{"formula": "WSe2: monolayer WSe2 with 1 Au, 1 F and 2 W added, and 3 Se removed, structure 010aa9", "xc": "PBEsol", "energy relative to the starting structure [eV]": -4.85}
{"formula": "tetragonal germanium disulphide", "sg": "I4̄2d, no. 122", "case": "(100) surface", "xc": "r²SCAN+rVV10", "specific surface energy [J/m²]": 0.7}